## FeZrSbO6 [P2_1/c]
derived from Berry phases for the Born charges (r²SCAN) results
largest principal Born effective charge of Zr: 6.22 e